Simulation summary

formula	space group	theory	result	experiment
tetragonal BiScO4	P4/m, No. 83	HSE06	computed smallest direct gap 2.64 eV; mass density 5.49 g/cm^3; E_hull (compound itself excluded from the hull) 132 meV per atom	-
triclinic Co4Sc3Cr2V3O16	P1, No. 1	HSE06	computed smallest direct gap 2.90 eV	-
tetragonal TiVO3(PO4)	P4/n, No. 85	HSE06	computed smallest direct gap 1.96 eV; mass density 2.95 g/cm^3; E_hull (compound itself excluded from the hull) 46 meV per atom	-
monoclinic CuMgBeAlS4	P21/c, No. 14	HSE06	computed smallest direct gap 3.93 eV	-
monoclinic Si4O7S2	C2/c, No. 15	HSE06	computed smallest direct gap 3.18 eV	-
monoclinic Ba3PO2N2H	C2/c, No. 15	HSE06	computed smallest direct gap 3.68 eV; computed E_g^SOC 3.66 eV	-
monoclinic Y2AlIrMo2O12	P21, No. 4	HSE06	computed smallest direct gap 1.88 eV	-
gamma-CuI	F-43m	HSE06+D3	computed smallest direct gap 2.74 eV; computed E_g^SOC 2.51 eV; mass density 5.96 g/cm^3; E_hull (compound itself excluded from the hull) -55 meV per atom	band gap = 3.1 eV (zincblende), band gap = 2.95 eV (298 K), density = 5.63 g/cm³ (marshite)
Y2Te3	R-3m	HSE06+D3	computed smallest direct gap 2.03 eV; computed E_g^SOC 0.95 eV; mass density 5.78 g/cm^3; E_hull (compound itself excluded from the hull) 110 meV per atom	-
Zn2Ta2NF11	Cmmm	HSE06	computed smallest direct gap 4.93 eV; computed E_g^SOC 4.82 eV; mass density 4.69 g/cm^3; E_hull (compound itself excluded from the hull) 24 meV per atom	-
tetragonal Bi4Ti3O12	I4/mmm, No. 139	HSE06	computed smallest direct gap 3.66 eV	-
orthorhombic Na2AuAs	Cmcm, No. 63	r2SCANh	computed smallest direct gap 0.97 eV; computed E_g^SOC 0.85 eV; mass density 5.89 g/cm^3; E_hull (compound itself excluded from the hull) -76 meV per atom	-
trigonal Ba24Ir(BO3)8P7	P3m1, No. 156	HSE06	computed smallest direct gap 1.92 eV; computed E_g^SOC 1.65 eV	-
KCu3Zr2O6	P63/mcm	HSE06	computed smallest direct gap 3.44 eV; computed E_g^SOC 3.43 eV	-
orthorhombic K3TiS3	Cmce, No. 64	HSE06	computed smallest direct gap 1.96 eV	-
orthorhombic Y2TiO5	Pnma, No. 62	HSE06	computed smallest direct gap 5.33 eV; computed E_g^SOC 5.19 eV	-